DFT results

Within rSCAN, full-Heusler Ba2AuSb is found to have a computed band gap of 0.84 eV.

Within r2SCAN meta-GGA, hafnon (HfSiO4) ((110)-plane biaxial strain: +1%) is found to have a lowest optical phonon at the zone centre (negative if imaginary) of 147.5 cm⁻¹.

Within HSE12s+SOC, hexagonal LuCuGa (space group P6_3/mmc) is found to have a computed band gap of 0.00 eV.

trigonal ordered Zn0.5Hg0.5S (space group P3m1) was studied in DFT-LDA, where its elastic constant C33 equals 140.5 GPa, its elastic constant C44 equals 19.95 GPa, its Poisson's ratio (Hill average) equals 0.356, its longitudinal speed of sound in a polycrystal equals 4.025 km/s, its transverse speed of sound in a polycrystal equals 1.903 km/s and its elastic Debye temperature equals 229.1 K.

Within DFT (PBEsol), tetragonal SrRu2GaAs (space group I4mm) (remark: doubtful: it relaxed to a cell whose proportions differ from the given one's by over 8%) is found to have a density of states within about 0.4 eV of the Fermi level of 0.507 states/eV per atom and a highest zone-centre vibration of the computed cell of 284.7 cm⁻¹.

Within DFT (PBEsol), tetragonal In2GaNAs2 (space group I-4m2) is found to have a lowest optical phonon at the zone centre (negative if imaginary) of 51.58 cm⁻¹.

tetragonal Ta5W (space group P4/mmm) was studied in GAM, where its density of states within about 0.2 eV of the Fermi level equals 1.119 states/eV per atom.

Within AM05, HfO2 (space group C2/m) is found to have a formation energy of -3.53 eV/atom. Experimentally, HfO2 (phase not stated) has a formation enthalpy of -1094 kJ/mol, or -3.78 eV/atom.

Within MACE-MPA-0 (machine-learned potential), orthorhombic Ti6HfNb2In3 (space group Cmmm) is found to have a shear modulus (Hill average) of 30.39 GPa, a Young's modulus (Hill average) of 82.98 GPa, a highest zone-centre vibration of the computed cell of 209.7 cm⁻¹, a Poisson's ratio (Hill average) of 0.365, a longitudinal speed of sound in a polycrystal of 4.426 km/s and a transverse speed of sound in a polycrystal of 2.039 km/s.

Within r2SCAN meta-GGA, NbRhCu4 (space group F-43m) is found to have a formation energy of -0.15 eV/atom.

Within HSE06 hybrid DFT, rhombohedral In3Al4P4As3 (space group R3m) (external pressure of 2 GPa) is found to have a computed band gap of 1.47 eV.

Within HSE06 hybrid DFT, monoclinic MgCd2HgS4 (space group Pm) (uniaxial strain ε = +1.2% along [001]) is found to have a computed smallest direct gap of 2.095 eV.

ScBiSe3 (space group P21/m) was studied in DD-r²SCANH, where its computed smallest direct gap equals 1.864 eV.

Within DFT (PBEsol), trigonal Ti3VC2Ge2 (space group P3m1) (remark: without LO-TO splitting) is found to have a highest zone-center phonon frequency of 659 cm-1.

monoclinic In4O5Te (space group C2/m) was studied in DFT (PBEsol), where its formation energy equals -1.03 eV/atom.

Within HSE06 hybrid DFT, hexagonal RbCdP (space group P-6m2) (at the lattice parameters of CsCdP) is found to have a computed smallest direct gap of 0.668 eV.